First-principles data

rev-vdW-DF2 gives Sb2AsTe2 (C2/m) a heat of formation of -0.04 eV atom⁻¹. DFT-PBEsol gives Al4Ir5Mo (P4/mmm) a heat of formation of -0.79 eV atom⁻¹.